Calculated properties

Compound, Method, Remark, Result
OSiO(a) → SiO(a) + O(a) on the Si-terminated (10-12) face of NbSi2, harmonic transition-state theory on rev-vdW-DF2, "this method missed its lab check on barriers; the surface itself rearranges; the barrier may be too low, as DFT didn't follow the whole path", "log10 k_fwd (s⁻¹) at 200 °C 7.2; log10 k_fwd (s⁻¹) at 300 °C 8.2; log10 k_fwd (s⁻¹) at 400 °C 8.9; common logarithm of the rate constant of the back reaction in s⁻¹ per site, at 300 °C and unit coverages 6.8"
Ta(HF)NF* → TaNF* + HF* on the N-terminated ε-TaN(10-11) surface, harmonic transition-state theory on r2SCAN+rVV10//rev-vdW-DF2, the same calculation in rev-vdW-DF2 missed its lab check on barriers; freeing the products takes more than this barrier; a reactant or product has no intact minimum, log10 k_fwd (s⁻¹) at 200 °C 7.9; log10 k_fwd (s⁻¹) at 300 °C 8.8; log10 k_fwd (s⁻¹) at 400 °C 9.4
CH3NH* -> CH2NH* + H* on γ-TiAl(110) with Al termination, harmonic transition-state theory on RPBE//rev-vdW-DF2, -, "log10 k_fwd (s⁻¹) at 200 °C -3.8; log10 k_fwd (s⁻¹) at 300 °C -0.9; log10 k_fwd (s⁻¹) at 400 °C 1.1; common logarithm of the rate constant of the back reaction in s⁻¹ per site, at 300 °C and unit coverages 4.9"
the reaction CH3NC(CH3)NCH* → CH3NC(CH3)NC* + H* on Al/Rh-terminated RhAl(110), harmonic transition-state theory on RPBE//rev-vdW-DF2, -, "log10 k_fwd (s⁻¹) at 200 °C 6.6; log10 k_fwd (s⁻¹) at 300 °C 7.8; log10 k_fwd (s⁻¹) at 400 °C 8.6; common logarithm of the rate constant of the back reaction in s⁻¹ per site, at 300 °C and unit coverages 4.0"